Calculated properties

Calculations on Hf$_2$ZrFeCu$_2$Al$_3$ [Amm2] with DFT-r2SCAN yield a magnitude of e²qQ/h at the Zr site of 21.3 MHz, a highest NQR transition frequency for Zr of 6.39 MHz, a V$_{zz}$(Fe) of 0.35 ×10²¹ V/m², a η$_Q$(Fe) of 0.58, a V$_{zz}$(Cu) of -4.71 ×10²¹ V/m² and a η$_Q$(Cu) of 0.28.

With r2SCAN+U, we obtain for Ag$_2$FeGaO$_4$ [P$\bar{3}$m1] a magnitude of e²qQ/h at the Ga site of 14.4 MHz and a highest NQR transition frequency for Ga of 7.18 MHz.

With DFT-r2SCAN, we obtain for La$_2$CoGaSn [P4/mmm] a magnitude of e²qQ/h at the Co site of 169 MHz, a highest NQR transition frequency for Co of 36.3 MHz, a V$_{zz}$(Ga) of -23.9 ×10²¹ V/m², a η$_Q$(Ga) of 0.00, a magnitude of e²qQ/h at the Ga site of 98.9 MHz and a highest NQR transition frequency for Ga of 49.5 MHz.

With DFT-r2SCAN, we obtain for Zn2MnN3 [Cmc21] a magnitude of e²qQ/h at the Mn site of 20.9 MHz and a highest NQR transition frequency for Mn of 6.22 MHz.

Calculations on CaCoRhSi$_2$ [I$\bar{4}$m2] with DFT-r2SCAN yield a magnitude of e²qQ/h at the Co site of 29.3 MHz, a highest NQR transition frequency for Co of 6.27 MHz, a V$_{zz}$(Rh) of 0.12 ×10²¹ V/m², a η$_Q$(Rh) of 0.00, a V$_{zz}$(Si) of 1.75 ×10²¹ V/m² and a η$_Q$(Si) of 0.25.

With DFT-r2SCAN, we obtain for Hf$_2$TaAu [P4/mmm] a magnitude of e²qQ/h at the Ta site of 2179 MHz and a highest NQR transition frequency for Ta of 467 MHz.

Calculations on CoSbTe$_3$ [Pnma] with r2SCAN+rVV10 yield a magnitude of e²qQ/h at the Sb site of 196 MHz and a highest NQR transition frequency for Sb of 56.9 MHz.

Calculations on BaInGa [P$\bar{6}$m2] with DFT-r2SCAN yield a magnitude of e²qQ/h at the In site of 86.3 MHz, a highest NQR transition frequency for In of 14.4 MHz, a V$_{zz}$(Ga) of 2.95 ×10²¹ V/m², a η$_Q$(Ga) of 0.00, a magnitude of e²qQ/h at the Ga site of 12.2 MHz and a highest NQR transition frequency for Ga of 6.10 MHz.

With r2SCAN+rVV10, we obtain for AgCdAsTe$_3$ [Cc] a magnitude of e²qQ/h at the As site of 66.6 MHz and a highest NQR transition frequency for As of 33.9 MHz.

Calculations on Ir$_2$CrGe [I4/mmm] with DFT-r2SCAN yield a magnitude of e²qQ/h at the Ge site of 5.02 MHz and a highest NQR transition frequency for Ge of 0.837 MHz.

Calculations on CsKGeS3 [C2/m] with r2SCAN+rVV10 yield a magnitude of e²qQ/h at the K site of 1.36 MHz, a highest NQR transition frequency for K of 0.697 MHz, a V$_{zz}$(Ge) of -9.45 ×10²¹ V/m², a η$_Q$(Ge) of 0.83, a magnitude of e²qQ/h at the Ge site of 44.8 MHz and a highest NQR transition frequency for Ge of 7.03 MHz.

Calculations on Sr$_2$TaNb$_4$O$_9$ [P4/mmm] with DFT-r2SCAN yield a magnitude of e²qQ/h at the Ta site of 2947 MHz and a highest NQR transition frequency for Ta of 632 MHz.

With DFT-r2SCAN, we obtain for La$_2$Ni$_2$Sn [C2/c] a magnitude of e²qQ/h at the Ni site of 29.4 MHz, a highest NQR transition frequency for Ni of 15.2 MHz, a V$_{zz}$(Sn) of 5.34 ×10²¹ V/m² and a η$_Q$(Sn) of 0.34.

With r2SCAN+U, we obtain for CaBiMn$_2$O$_6$ [Pmn2$_1$] a magnitude of e²qQ/h at the Bi site of 130 MHz, a highest NQR transition frequency for Bi of 21.7 MHz, a V$_{zz}$(Mn) of 0.38 ×10²¹ V/m², a η$_Q$(Mn) of 0.62, a magnitude of e²qQ/h at the Mn site of 3.06 MHz and a highest NQR transition frequency for Mn of 0.863 MHz.

Calculations on TiNiZn$_3$ [Pm$\bar{3}$m] with DFT-r2SCAN yield a magnitude of e²qQ/h at the Ni site of 5.34 MHz and a highest NQR transition frequency for Ni of 2.67 MHz.

Calculations on GeV$_2$I$_6$ [C2/m] with r2SCAN+U+rVV10 yield a magnitude of e²qQ/h at the V site of 0.386 MHz and a highest NQR transition frequency for V of 0.083 MHz.

With r2SCAN+rVV10, we obtain for CsRbNaAs [P-3m1] a magnitude of e²qQ/h at the Rb site of 4.60 MHz, a highest NQR transition frequency for Rb of 2.30 MHz, a V$_{zz}$(Na) of 1.97 ×10²¹ V/m², a η$_Q$(Na) of 0.00, a magnitude of e²qQ/h at the Na site of 4.94 MHz and a highest NQR transition frequency for Na of 2.47 MHz.

Calculations on ScZr2NiCu2In3 [Amm2] with DFT-r2SCAN yield a magnitude of e²qQ/h at the Zr site of 12.5 MHz, a highest NQR transition frequency for Zr of 3.71 MHz, a V$_{zz}$(Ni) of 1.84 ×10²¹ V/m², a η$_Q$(Ni) of 0.02, a magnitude of e²qQ/h at the Ni site of 7.19 MHz and a highest NQR transition frequency for Ni of 3.60 MHz.

Calculations on Cu2Co(AsO4)2 [P-1] with r2SCAN+U yield a magnitude of e²qQ/h at the Co site of 77.6 MHz, a highest NQR transition frequency for Co of 15.8 MHz, a V$_{zz}$(As) of -6.31 ×10²¹ V/m², a η$_Q$(As) of 0.67, a magnitude of e²qQ/h at the As site of 47.5 MHz and a highest NQR transition frequency for As of 25.5 MHz.

Calculations on MgMnGa$_4$Se$_8$ [P$\bar{4}$] with r2SCAN+rVV10 yield a magnitude of e²qQ/h at the Mn site of 10.9 MHz and a highest NQR transition frequency for Mn of 3.28 MHz.

Calculations on Cs$_2$KAg$_3$As$_2$ [R$\bar{3}$m] with r2SCAN+rVV10 yield a magnitude of e²qQ/h at the As site of 22.2 MHz and a highest NQR transition frequency for As of 11.1 MHz.

With DFT-r2SCAN, we obtain for Mg$_3$Pd$_3$In [R$\bar{3}$m] a magnitude of e²qQ/h at the Pd site of 125 MHz, a highest NQR transition frequency for Pd of 37.4 MHz, a V$_{zz}$(In) of 13.7 ×10²¹ V/m², a η$_Q$(In) of 0.00, a magnitude of e²qQ/h at the In site of 255 MHz and a highest NQR transition frequency for In of 42.5 MHz.

With DFT-r2SCAN, we obtain for CrMnAs [P4/nmm] a magnitude of e²qQ/h at the Mn site of 28.0 MHz, a highest NQR transition frequency for Mn of 8.23 MHz, a V$_{zz}$(As) of -3.40 ×10²¹ V/m², a η$_Q$(As) of 0.77, a magnitude of e²qQ/h at the As site of 25.5 MHz and a highest NQR transition frequency for As of 14.0 MHz.

Calculations on RbH$_2$Cl [Pmmn] with r2SCAN+rVV10 yield a magnitude of e²qQ/h at the H site of 0.219 MHz, a highest NQR transition frequency for H of 0.165 MHz, a V$_{zz}$(Cl) of 0.087 ×10²¹ V/m², a η$_Q$(Cl) of 0.60, a magnitude of e²qQ/h at the Cl site of 0.171 MHz and a highest NQR transition frequency for Cl of 0.091 MHz.